DFT results

Calculations on MgZn2Cd2O5 (space group Cm) with PBE+D3(BJ) (remark: doubtful: it includes the strain energy of another functional's geometry) yield an energy of mixing from MgZn4O5 and MgCd4O5 in the Cm structure of 8.113 meV/atom.